Computed values

cubic TlCl [No. 225] by r²SCAN => hole effective mass m_h* harmonically averaged over directions 0.477 m_0; vs measured: TlCl (Pm-3m): hole mass = 0.98 m_e (along perpendicular to [100], polaron mass, X point, perpendicular to 100, cyclotron resonance)
zinc-blende CdTe, +0.5% biaxial strain in the (001) plane by PBEsol => hole effective mass m_h* harmonically averaged over directions 0.132 m_0, energy relative to the unstrained structure 0.172 meV per atom, mean in-plane stress (negative in compression) 0.198 GPa; vs measured: unstrained CdTe (zincblende, F-43m): hole mass = 0.66 m_e
tetragonal ordered Zr₀.₅Hf₀.₅O₂ [No. 88], on the lattice of ZrGeO4 by PBEsol => hole effective mass m_h* harmonically averaged over directions 1.111 m_0
trigonal CaZn₂P₂ [No. 164], -3% uniaxial strain along [0001] by r²SCAN => hole effective mass m_h* harmonically averaged over directions 0.271 m_0, energy relative to the unstrained structure 6.478 meV per atom, σ (uniaxial, tension positive) -3.792 GPa
sphalerite ZnTe, -3.6% biaxial strain in the (001) plane, other dimensions held by LAK => hole effective mass m_h* harmonically averaged over directions 0.243 m_0, energy relative to the unstrained structure 31.64 meV per atom, mean in-plane stress (negative in compression) -4.621 GPa; vs measured: unstrained ZnTe (zincblende, F-43m): hole mass = 0.6 m_e
rhombohedral ordered Ga₀.₅Al₀.₅N [No. 160] by PBEsol => hole effective mass m_h* harmonically averaged over directions 0.503 m_0, modulus of rigidity (Hill average) 111.5 GPa, E_VRH 281.0 GPa, C11 381.4 GPa, C12 119.1 GPa
ilmenite-type MgGeO₃ [No. 148] by PBEsol => hole effective mass m_h* harmonically averaged over directions 1.960 m_0, modulus of rigidity (Hill average) 99.77 GPa, E_VRH 252.2 GPa, C11 357.1 GPa, C12 138.1 GPa
trigonal PbAg₂S₂ [No. 164] by r²SCAN => hole effective mass m_h* harmonically averaged over directions 0.956 m_0
moissanite-6H (SiC), +3% uniaxial strain along [0001], other dimensions held by PBE+D3(BJ) => hole effective mass m_h* harmonically averaged over directions 0.691 m_0, energy relative to the unstrained structure 14.49 meV per atom, σ (uniaxial, tension positive) 15.42 GPa; vs measured: SiC (6H, P63mc): hole mass = 1 m_e (p-type, Hall measurements)
hexagonal ordered Ge₀.₅Si₀.₅C [No. 187] by LDA (remark: doubtful) => hole effective mass m_h* harmonically averaged over directions 0.479 m_0
wurtzite BeO by LDA (VWN) => hole effective mass m_h* harmonically averaged over directions 1.040 m_0
orthorhombic ordered In₀.₅Al₀.₅P₀.₅As₀.₅ [No. 25], -1.5% biaxial strain in the (001) plane by WC => hole effective mass m_h* harmonically averaged over directions 0.178 m_0
O3-NaRhO₂, -3% biaxial strain in the (0001) plane by MS2 => hole effective mass m_h* harmonically averaged over directions 2.777 m_0
HgF2 [Fm-3m], at 6 GPa by PBEsol => hole effective mass m_h* harmonically averaged over directions 2.194 m_0
Ruddlesden-Popper Sr₂TiO₄ [No. 139], -3% biaxial strain in the (001) plane by PBEsol => hole effective mass m_h* harmonically averaged over directions 1.355 m_0, energy relative to the unstrained structure 24.06 meV per atom, mean in-plane stress (negative in compression) -10.00 GPa
orthorhombic SrCaZnN₂ [No. 63] by LDA => hole effective mass m_h* harmonically averaged over directions 0.772 m_0, enthalpy of mixing ΔH_mix from the I4/mmm end members Ca₂ZnN₂ and Sr₂ZnN₂ 26.00 meV per atom
BN [P-6m2], -1.5% biaxial strain in the (0001) plane by LDA (remark: doubtful) => hole effective mass m_h* harmonically averaged over directions 0.857 m_0
rhombohedral ordered In₀.₅Al₀.₅N [No. 160] by revPBE+D3(BJ) => hole effective mass m_h* harmonically averaged over directions 0.383 m_0
rock-salt CaO [No. 225], +3.6% biaxial strain in the (001) plane, other dimensions held by PBE => hole effective mass m_h* harmonically averaged over directions 0.889 m_0, energy relative to the unstrained structure 25.16 meV per atom, mean in-plane stress (negative in compression) 7.289 GPa
tetragonal PtS, -0.75% uniaxial strain along [001] by PBEsol (remark: doubtful) => hole effective mass m_h* harmonically averaged over directions 0.334 m_0
antifluorite Rb₂S [No. 225], +1.6% biaxial strain in the (001) plane by MS2 (remark: doubtful) => hole effective mass m_h* harmonically averaged over directions 3.282 m_0
InB3N4 [P-43m] by r²SCAN => hole effective mass m_h* harmonically averaged over directions 0.908 m_0, modulus of rigidity (Hill average) 147.3 GPa, E_VRH 375.9 GPa, C11 466.7 GPa, C12 186.1 GPa
zinc-blende ZnS [No. 216], +2.4% biaxial strain in the (001) plane, other dimensions held by PBEsol => hole effective mass m_h* harmonically averaged over directions 0.344 m_0, energy relative to the unstrained structure 9.226 meV per atom; vs measured: unstrained ZnS (zincblende, F-43m): hole mass = 0.59 m_e (300 K)
rhombohedral ordered Hg₀.₅Mg₀.₅S [No. 160] by PBEsol => hole effective mass m_h* harmonically averaged over directions 0.265 m_0, modulus of rigidity (Hill average) 16.51 GPa, E_VRH 45.27 GPa, C11 88.88 GPa, C12 49.70 GPa